{"compound": "rubidium magnesium silver telluride RbMgAgTe2", "space_group": "Cmme", "method": "DD-r²SCANH", "calculated band gap [eV]": 3.52}
{"compound": "PCl2", "space_group": "P-1", "method": "GW (G0W0@PBE)", "calculated band gap [eV]": 4.51}
{"compound": "sodium silver hafnium telluride NaAg3HfTe4", "space_group": "P-43m", "system": "+0.8% uniaxial strain along [001]", "method": "PBEsol0", "calculated band gap [eV]": 2.95}
{"compound": "VAu4 intermetallic", "space_group": "C2/m", "system": "+3% biaxial strain in the (100) plane, other dimensions held", "method": "HSE06", "calculated band gap [eV]": 0.00}
{"compound": "Mg2TiSiN4", "space_group": "Pmn21", "method": "N12-SX", "calculated band gap [eV]": 4.13}
{"compound": "La2Pd2In intermetallic", "space_group": "P4/mbm", "method": "MS-B86bl", "calculated band gap [eV]": 0.00}
{"compound": "Li2NaTaSe2S2", "space_group": "Fmm2", "method": "LDA", "calculated band gap [eV]": 2.18}
{"compound": "Tb2O3", "space_group": "P-3m1", "system": "-1% biaxial strain in the (0001) plane", "experiment": "unstrained Tb2O3 (Ia-3): band gap 3.8 eV", "method": "HSE06", "remark": "doubtful", "calculated band gap [eV]": 4.46}